At the GGA-PBE level, cubic Eu4SeS3 (Pm-3m, cubic) (remark: doubtful: it includes the strain energy of another functional's geometry) shows an energy of mixing from EuS and EuSe in the Fm-3m structure of 12.42 meV/atom.